Calculated properties

formula & space group & system & theory & remark & result \\
\hline
α-cristobalite SiO$_2$(101) surface with 4.9 single silanol groups/nm² & - & reaction O-AlEt2* + H2O2 → O-AlEt(OOH)* + C2H6 (co-reactant's ligand exchange; following O-H* + AlEt3 → O-AlEt2* + C2H6; the grafted Al is bonded to one O and one OH of the surface), 1.63 nm² supercell & transition-state theory on RPBE//r2SCAN+rVV10 & r2SCAN+rVV10 missed its lab check on barriers & log10(k$_f$/s⁻¹) at 300 °C starting from the adsorbed pre-reaction complex 6.5; log10(k$_f$/s⁻¹) at 400 °C starting from the adsorbed pre-reaction complex 7.4 \\
cubic diamond (C) & - & (Va$_\text{C}$ + Al$_\text{C}$) complex, charge -2, spin 1/2, about C2h symmetry, nucleus: C with 4 C at 1.52 to 1.55 Å, 1.52 Å from the atom with the most spin, mean of 4 alike & hybrid DFT (HSE06) & - & A$_{iso}$(¹³C) -6.85 MHz; anisotropic ¹³C HFC A$_{aniso}$ (A∥ = A$_{iso}$ + 2A_aniso) 0.48 MHz; local spin population from Voronoi analysis -0.002 electrons; s-orbital spin population in the atom's PAW sphere -0.001 electrons; p-orbital spin population in the atom's PAW sphere -0.004 electrons \\
hydroxylated α-phase Al$_2$O$_3$ (1$\bar{1}$02) bearing 4.1/nm² terminal OH and 4.1/nm² bridging OH & - & ordered monolayer of the silanetriol C4H12O3Si (O-H* + R-Si(OH)3 → O-Si(OH)2R* + H2O, R = butyl), coverage 4.11 molecules nm⁻², 1 per surface cell & optB88-vdW on rev-vdW-DF2 geometries & not checked against measurements; the silanes aren't cross-linked & monolayer formation energy per molecule from the uncoated substrate and the vapor (negative values favorable) -2.32 eV \\
pristine (110) facet of rutile-type SnO$_2$ & - & C atom (in C9H17HfN2; bonded to 3 H and N; C-N 1.45 Å; one of 3 alike) of reacted HfCp(NMe2)3 (split into C9H17HfN2 (on O) and C2H6N (on Sn)), at a coverage of 0.78/nm² & r2SCAN+rVV10 & other products may be lower & smallest bonded C–H distance 1.08 Å; longest C-H bond distance 1.10 Å; Δz above the uppermost heavy atom of the adsorbate-free surface 4.5 Å \\
SiMe4 adsorbed on GaN(0001), with NH2 on three in four of the top Ga atoms and NH3 on the rest & - & molecularly adsorbed at 0.95 per nm² & r2SCAN+rVV10 & the slab has an unscreened polarization field & minimum nonbonded H(ads)···N(surf) distance 2.64 Å \\
4H-SiC & P6$_3$mc & (Si$_\text{C}$ + Mg$_\text{Si}$) complex, on the quasi-cubic site of C and the quasi-cubic site of Si, net spin 0 μB at charge 0 and 1 μB at charge -1 & r2SCAN + one-dimensional multiphonon theory with HSE06 coupling & other routes probably dominate; such values missed their lab check badly, and real capture can be far faster & electron capture cross section by direct multiphonon emission at room temperature for the defect in charge state 0 1.2e-21 cm²; direct non-radiative multiphonon capture cross-section for holes at room temperature, defect initially in charge state -1 5.1e-19 cm² \\
amorphous oxide with a metal composition of In:Ga:Zn = 1:3:2 & - & 13 O atoms (those within 4 Å of the defect) at an O vacancy (charge 0; the missing O was bonded to 2 Ga and 2 Zn; nearest metals Zn at 1.5 Å, Ga at 1.5 Å, Zn at 2.3 Å, Ga at 2.3 Å and Ga at 3.5 Å) & DFT (r2SCAN) & not checked against measurements; a learned potential made the glass & average defect-induced change in the initial-state O 1s binding energy of the same atoms -0.04 eV \\
A-type La$_2$O$_3$ & - & point defect Ni$_\text{La}$, charge -2, spin 1/2, about C1 symmetry, nucleus: Ni with 3 O at 1.94 to 2.10 Å and 2 La at 3.00 to 3.02 Å, part of the defect and with the most spin & DD-PBE0 on HSE06 geometries & transition-metal guests' couplings missed their lab check; the orbital term is left out, and may be large & b(⁶¹Ni) (A∥ = a$_{iso}$ + 2b) 75.6 MHz \\
a Ge dangling bond (backed by two Si and one Ge) near the interface of SiO2 on relaxed Si0.5Ge0.5(001) & - & 1.4 Å into the Si0.5Ge0.5 from interface 1, total charge +1, reaction: Ge-H + H in a bond of the channel → bare Ge + H2 & DFT (r2SCAN) & one path at one site in one model; the same calculation in HSE06 missed its lab check & forward reaction barrier 0.75 eV; reverse energy barrier 0.85 eV; reaction energy (negative = exothermic) -0.10 eV \\
intermediate in the aqueous cleavage of the Si-N bond of Si(NH2)3-NH2 (a cluster model of silicon nitride) by F⁻ & - & no further explicit waters, etchant at 1 mol/L, associative path; at this point: adduct & ωB97M-V/SMD//B3LYP-D4 & - & Si–N(leaving group) Wiberg bond index 0.73; net atomic charge of the silicon centre from intrinsic atomic orbitals 1.73 e; intrinsic atomic orbital (IAO) charge of the departing nitrogen -1.06 e; Wiberg bond index of the newly formed Si–F bond 0.39 \\
amorphous In-Zn-O with In:Zn = 1:5 & - & O atom (bonded to 4 Zn at 1.93 to 2.49 Å), pristine structure from quench run 3 & HSE06 on r2SCAN geometries & such values missed their lab check; a learned potential made the glass & oxygen-17 quadrupolar coupling C_Q 3.52 MHz \\
Ru at the coincidence interface of Ir(111) with N-terminated TiN(111) & - & one solute atom per 1.02 nm², matched at 16:13 surface cells, rotated by 13.9°, TiN strained by 0.8% and 0.8% & DFT (r2SCAN) & this method missed its lab check; an idealized interface, with no sites tried inside the TiN & ΔW$_{sep}$ per solute atom (Rice-Wang), solute on the Ir fracture surface, negative for embrittlement -1.11 eV; ΔW$_{sep}$ (solute on the Ir fracture surface) -0.17 J m⁻² \\
HfSSe (Se-Hf-S from the bottom) on HfSe$_2$ at an upper-layer sliding of 7/12 of the long cell diagonal from AbC CaB stacking & - & heterostructure strained to a common lattice, labels start at the bottom plane, capital letters mark anions, AbC AbC stacking sits at 1/3 & r2SCAN+rVV10 & not checked against measurements & relative energy with respect to AbC AbC stacking 26.35 meV per unit cell; interlayer spacing d (between the facing atomic planes) 3.299 Å; ΔV (top vacuum − bottom vacuum) 67.7 mV \\
zinc-blende ZnS & - & point defect N$_\text{S}$, charge -1, atom: S with 4 Zn at 2.32 to 2.42 Å, 3.7 Å from the defect & PBEsol ΔSCF on r2SCAN geometries & such values missed their lab check, which had only other elements & ΔE$_B$(S 2p) relative to the perfect crystal -0.45 eV \\
(0001) facet of hexagonal wurtzite ZnO hydroxylated to 5.6 bridging OH sites per nm² & - & band of the Zn-O stretch of OH bonded to Mo and Zn (one mode per cell) at the reacting site after the step O-H* + MoO2Cl2 → O-MoO2Cl* + HCl, cell area 1.1 nm² & r2SCAN+rVV10 & not checked against measurements; the slab has an unscreened polarization field; the product may have lower forms & IR band intensity per simulation cell (electric field along the surface normal) 4.5 km/mol \\
monoclinic HfO2 & P21/c & Tc on Hf's site, charge -2, spin 1/2, about C1 symmetry, nucleus: Hf with 7 O at 2.00 to 2.25 Å, 3.28 Å from the atom with the most spin & DD-PBE0 on HSE06 geometries & hardly checked against measurements for such a metal; the isotropic part lacks core polarization & isotropic hyperfine coupling constant of ¹⁷⁷Hf 6.39 MHz; ¹⁷⁷Hf anisotropic hyperfine parameter b (A∥ = a + 2b) 0.27 MHz \\
amorphous Ga-Zn oxide (Ga:Zn = 1:2) & - & O atom (bonded to 2 Ga and 1 Zn at 1.86 to 2.10 Å), defect-free, quenched sample 6 & DFT (r2SCAN) & such values missed their lab check; a learned potential made the glass & oxygen-17 quadrupolar coupling C_Q 6.22 MHz; quadrupolar asymmetry 0.02 \\
otherwise clean Ge(001)-2×1 & - & reaction CH3* → CH2* + H* (decomposition of an adsorbed fragment; the group's H moves to a surface Ge atom that is bonded to its site, and its C atom bonds to a surface Ge atom that is bonded to its site) at neighbouring atoms of two dimers in one row (Ge-CH3 and Ge-H), 2.56 nm² cell & r2SCAN+rVV10 & - & TS distance between the H and Ge atoms that become bonded 1.62 Å; TS distance between the C and Ge atoms that become bonded 2.38 Å; transition-state interatomic distance of the C–H bond broken in the reaction 1.67 Å; lower bound on ν$_{imag}$ at the transition state 937 cm^-1 \\
substitutional Zn on an Hf site near the amorphous HfO$_2$/amorphous InGaZnO$_4$ interface & - & a-HfO$_2$ side, 0.5 Å from interface 2, site with 8 O nearest neighbors & DFT (r2SCAN) & one site in one model; a metastable level in HSE06; the glass itself may hold the carrier; includes a wider rearrangement of the stack; involves a charge at which the stack's own anions bond to each other; not converged with the cell's size; the same calculation in HSE06 missed its lab check & +2/+1 CTL referenced to the VBM of amorphous InGaZnO$_4$ 0.40 eV; +1/0 CTL referenced to the VBM of amorphous InGaZnO$_4$ 0.67 eV \\
SiH$_2$CH$_3$ adsorbed on a silicon-terminated TaSi$_2$(10$\bar{1}$2) slab precovered with 7.9 bromine atoms per nm² & - & surface cell area 1.53 nm² & rev-vdW-DF2 & the surface itself rearranges; the layer rearranges into a higher form than its reference, and a lower one may exist; the layer has a lower arrangement that the search missed; may include a further rebuilding of the surface & shortest Si-Si bond length at the adsorbate/surface interface 2.41 Å; largest C-H bond length inside the adsorbate 1.10 Å; intra-adsorbate C–Si bond length 1.88 Å; largest Si-H bond length inside the adsorbate 1.50 Å \\
BiSbTe3 & P2/m & Ag on Bi's site, an ordered alloy & DD-RSH-CAM & - & shortest Ag–Te bond length, q = -2 2.79 Å; Δr(Ag) from the lattice site, q = -2 0.84 Å \\
GeO$_2$ in non-crystalline form & - & one HF molecule & transition-state theory on r2SCAN on r2SCAN+rVV10 geometries & not checked against measurements; a learned potential made the glass; uncertain by an order of magnitude or more; a real film may be far more permeable; in some cells a lower path may be missing, or the gas reacts beyond the saddle, or one of the path's saddles is unconfirmed, so the barrier may be too low & 5-cell median of log₁₀ permeability at 200 °C in the dilute limit, with permeability in mol·m/(m²·s·Pa) -15.1; 5-cell median of log₁₀ permeability at 400 °C in the dilute limit, with permeability in mol·m/(m²·s·Pa) -15.0 \\
amorphous oxide with a metal composition of In:Ga:Zn = 2:3:1 & - & hydroxyl's O at interstitial H (charge +1) & r2SCAN with half a core hole & such values missed their lab check; a learned potential made the glass; some sites aren't minima in HSE06; some sites include a lasting rearrangement of the glass & site-averaged O K-edge XANES onset energy (34 sites, 0.25 Mb cross-section criterion, 1 eV broadening, energy scale aligned with the measured ZnO peak) 533.76 eV; photon energy at which the O K-edge absorption cross-section rises to 0.25 Mb (lowest of 34 sites, 1 eV broadening, calibrated on the experimental ZnO peak) 532.84 eV; maximum O K-edge absorption onset over 34 sites (cross-section threshold 0.25 Mb, 1 eV broadening, calibrated to the measured ZnO peak) 535.07 eV; standard deviation (1σ) of the O K-edge absorption onset over 34 sites 0.54 eV; O K-edge onset for O bonded to 2 Ga (σ = 0.25 Mb, 1 eV broadening, calibrated to expt. ZnO peak, avg. of 4 sites) 534.32 eV; O K-edge absorption onset averaged over the 3 sites bonded to 2 In and 1 Zn (0.25 Mb threshold, 1 eV broadening, calibrated to the measured ZnO peak) 533.02 eV \\
o-HfO$_2$ (Pca2_1) anion-codoped with N (3.12% of the anion sites) and H (3.12% of the anion sites) & - & zero stress, Hf$_{32}$O$_{60}$N$_2$H$_2$ supercell, single domain, axis 1 ∥ long axis, axis 3 ∥ P (fluorite reference) & DFT (LDA) & not checked against measurements & e33 -1.17 C/m²; e31 -1.13 C/m²; e32 -1.26 C/m²; e15 -0.16 C/m²; e24 0.62 C/m² \\
cubic Si & Fd$\bar{3}$m & substitutional Mn on the Si site at the Lomer dislocation core, Burgers vector 1/2⟨110⟩, line along ⟨110⟩, glide plane (001), core structure: 5/7 ring, one defect per 15.4 Å of line & HSE06 on r2SCAN geometries & not checked against measurements; the crystal between the cell's cores is strongly sheared & most stable charge state at the dislocation core with the Fermi level at mid-gap -1 e; lowest-formation-energy charge state in the bulk crystal, E$_F$ at midgap 0.00 e; ε(-1/-2) − E$_{VBM}$,bulk at the core 0.80 eV; ε(+1/0) − E$_{VBM}$ in the bulk 0.26 eV; ε(0/-1) − E$_{VBM}$ in the bulk 0.61 eV; ε(-1/-2) − E$_{VBM}$ in the bulk 1.00 eV \\
H$_3$PO$_4$ attack on a Sn(OH)$_3$-OSn(OH)$_3$ cluster representing SnO$_2$ with Sn–O bond rupture in aqueous medium & - & 3 additional explicit H₂O, etchant at 1 mol L⁻¹, path starting with binding of the new group at the metal center & ωB97M-V/C-PCM//B3LYP-D4 & this method missed its lab check; includes the metal's uptake of water; the metal may hold too few waters; forms with a further bridge, which can be much lower, were left out & Gibbs free energy of the reactant complex relative to the separated reactants at 25 °C -76.9 kJ mol⁻¹; ΔG(INT) relative to isolated reactants (bond unbroken, new metal-bound group other than H₂O, T = 25 °C) -127.0 kJ mol⁻¹; Gibbs energy at 25 °C of the second transition state, where the tin–oxygen bond breaks, referenced to infinitely separated reactants -65.8 kJ mol⁻¹; ΔG$_{PC}$ relative to isolated reactants (T = 25 °C) -109.0 kJ mol⁻¹ \\
the reaction Si3H8* → SiH3SiH2SiH2* + H* on Si-terminated tetragonal MoSi2(112) precovered with 6.5 Br per nm² & - & 1.24 nm² cell & harmonic transition-state theory on RPBE//rev-vdW-DF2 & the layer has a lower arrangement that the search missed; the surface itself rearranges; the layer rearranges into a higher form than its reference, and a lower one may exist & log10 of the unblocked reaction probability per gas-surface encounter at 300 °C (no blocking by the layer) -23.4 \\
cubic Cu & Fm$\bar{3}$m & kink in the [011]-oriented step on the (100) surface, calculated on vicinal (29 $\bar{5}$ 3) with 9.1 Å wide terraces and a kink–kink distance of 10.1 Å, no reconstruction & r2SCAN+rVV10 on rescaled PBEsol geometries & this method missed its lab check; not converged with the slab's thickness or the k-mesh & inverse linear density of thermal kinks estimated at 25 °C with no kink–kink interaction 37 nm; inverse linear density of thermal kinks estimated at 200 °C with no kink–kink interaction 4.7 nm; inverse linear density of thermal kinks estimated at 400 °C with no kink–kink interaction 1.8 nm \\
the reaction Cu(iPr-amd)* + H* → Cu* + HiPr-amd* on Al/Cu-terminated η2-CuAl(001) (axes b < c < a) & - & HiPr-amd: N,N'-diisopropylacetamidine, iPr-amd: N,N'-diisopropylacetamidinate & rev-vdW-DF2 & this method puts whole depositions too far uphill & ΔE$_{rxn}$ (species adsorbed separately) 0.21 eV \\
Co(acac)3 adsorbed on Si-terminated CoSi2(111) precovered with 2.0 N(CH3)2 per nm² & - & 1.49 nm² cell, acac: acetylacetonate & RPBE//rev-vdW-DF2 & the same calculation in rev-vdW-DF2 missed its lab check on clean surfaces; it binds differently on the clean surface & change in adsorption energy relative to the clean surface (positive = weaker binding) -0.99 eV \\
OH on Mo(321) with 1.2 preadsorbed C$_6$H$_6$ per nm² & - & surface cell area 1.67 nm² & optB88-vdW//rev-vdW-DF2 & the same calculation in rev-vdW-DF2 missed its lab check on clean surfaces; the clean surface's cell may differ in width & change in adsorption energy relative to the clean surface (positive = weaker binding) 0.06 eV \\
ZrO2 & Pca21 & polar orthorhombic structure, axes b < c < a, in shear on (110) along [001], other stresses relaxed & DFT (r2SCAN) & past the peak, where the crystal may have given way & change in volume when sheared to 8.3% strain 1.1 % \\